{"compound": "rutile TiO₂", "system": "substitutional Ni on the Ti site, net spin 1 μB at charge +1 and 0 μB at charge 0", "method": "DD-r2SCAN", "remark": "one charge is never the lowest (negative U); the spin is unsure; the same atoms are lower as another defect; depends on the cell's size; such values missed their lab check", "effective phonon frequency ħΩ for charge state +1 in the +1/0 configuration coordinate diagram [meV]": 29, "relaxation energy in charge state 0, from the equilibrium geometry of charge state +1 [eV]": 1.06, "S (q = 0, from the q = +1 geometry)": 30, "effective phonon frequency ħΩ for charge state 0 in the +1/0 configuration coordinate diagram [meV]": 30, "0 K emission peak width (FWHM) for capture of a CBM electron by the +1 charge state [eV]": 0.47}
{"compound": "zinc-blende Si₀.₅Ge₀.₅", "system": "vacancy–B defect pair (V_Ge–B_Ge), an ordered alloy, net spin 1 μB at charge 0 and 0 μB at charge -1", "method": "HSE06", "remark": "the same atoms are lower as another defect; the spin is unsure; a lower electronic state was found; such values missed their lab check", "effective phonon frequency ħΩ for charge state 0 in the 0/-1 configuration coordinate diagram [meV]": 15, "relaxation energy in charge state -1, from the equilibrium geometry of charge state 0 [eV]": 0.26, "S (q = -1, from the q = 0 geometry)": 28, "effective phonon frequency ħΩ for charge state -1 in the 0/-1 configuration coordinate diagram [meV]": 9, "0 K emission peak width (FWHM) for capture of a CBM electron by the 0 charge state [eV]": 0.10}
{"compound": "InGaZnO₄", "space_group": "P2/m, monoclinic", "system": "F–Hf defect pair (Fᵢ–Hf_In), with its cations ordered, on the In site with 6 O neighbours at a mean 2.19 Å, net spin 0 μB at charge +2 and 1 μB at charge +1", "method": "HSE06", "remark": "the same atoms are lower as another defect; such values missed their lab check", "effective phonon frequency ħΩ for charge state +2 in the +2/+1 configuration coordinate diagram [meV]": 46, "effective phonon frequency ħΩ for charge state +1 in the +2/+1 configuration coordinate diagram [meV]": 33}
{"compound": "beta-Si3N4", "space_group": "P63/m", "system": "C on Si's site next to a vacancy of N, on the N site with 3 Si neighbours at a mean 1.73 Å, net spin 0 μB at charge +3 and 1 μB at charge +2", "method": "r²SCAN", "remark": "one charge is never the lowest (negative U); such values missed their lab check", "effective phonon frequency ħΩ for charge state +3 in the +3/+2 configuration coordinate diagram [meV]": 28, "relaxation energy in charge state +2, from the equilibrium geometry of charge state +3 [eV]": 1.93, "S (q = +2, from the q = +3 geometry)": 49, "effective phonon frequency ħΩ for charge state +2 in the +3/+2 configuration coordinate diagram [meV]": 36}
{"compound": "alpha-quartz SiO₂", "space_group": "P3₂21, trigonal", "system": "O–P defect pair (Oᵢ–P_Si), net spin 1 μB at charge 0 and 0 μB at charge -1, in a metastable form at charge 0", "method": "r²SCAN", "remark": "one vibration describes it poorly; such values missed their lab check", "effective phonon frequency ħΩ for charge state 0 in the 0/-1 configuration coordinate diagram [meV]": 30, "S (q = -1, from the q = 0 geometry)": 42, "effective phonon frequency ħΩ for charge state -1 in the 0/-1 configuration coordinate diagram [meV]": 48, "0 K emission peak width (FWHM) for capture of a CBM electron by the 0 charge state [eV]": 0.62}
{"compound": "c-Si", "system": "F–Zn defect pair (Fᵢ–Zn_Si), net spin 1 μB at charge 0 and 0 μB at charge -1", "method": "r²SCAN", "remark": "such values missed their lab check", "effective phonon frequency ħΩ for charge state 0 in the 0/-1 configuration coordinate diagram [meV]": 21, "relaxation energy in charge state -1, from the equilibrium geometry of charge state 0 [eV]": 0.13, "S (q = -1, from the q = 0 geometry)": 5.3, "effective phonon frequency ħΩ for charge state -1 in the 0/-1 configuration coordinate diagram [meV]": 25, "0 K emission peak width (FWHM) for capture of a CBM electron by the 0 charge state [eV]": 0.14}
{"compound": "theta-Al₂O₃", "system": "substitutional N on the O site, on the O site with 3 Al neighbours at a mean 1.83 Å, net spin 1 μB at charge +2 and 0 μB at charge +1, in a metastable form at charge +1", "method": "r²SCAN", "remark": "such values missed their lab check", "effective phonon frequency ħΩ for charge state +2 in the +2/+1 configuration coordinate diagram [meV]": 48, "relaxation energy in charge state +1, from the equilibrium geometry of charge state +2 [eV]": 1.75, "S (q = +1, from the q = +2 geometry)": 36, "effective phonon frequency ħΩ for charge state +1 in the +2/+1 configuration coordinate diagram [meV]": 43, "0 K emission peak width (FWHM) for capture of a CBM electron by the +2 charge state [eV]": 0.70}
{"compound": "bixbyite Y₂O₃", "system": "O interstitial, net spin 1 μB at charge +1 and 0 μB at charge 0", "method": "DD-r2SCAN", "remark": "such values missed their lab check", "effective phonon frequency ħΩ for charge state +1 in the +1/0 configuration coordinate diagram [meV]": 26, "relaxation energy in charge state 0, from the equilibrium geometry of charge state +1 [eV]": 1.70, "S (q = 0, from the q = +1 geometry)": 49, "effective phonon frequency ħΩ for charge state 0 in the +1/0 configuration coordinate diagram [meV]": 32, "0 K emission peak width (FWHM) for capture of a CBM electron by the +1 charge state [eV]": 0.53}